Simulation summary

| Formula | Space group | Case | Method | Formation energy with Fermi level at valence band top (charge -3) [eV] |
|---|---|---|---|---|
| Ca5Ga6O14 | Cmc21 | Ga vacancy, site 8b at 0.24 0.1 0.27, in the growth that favours it most | r2SCAN with HSE06 band edges | 11.62 |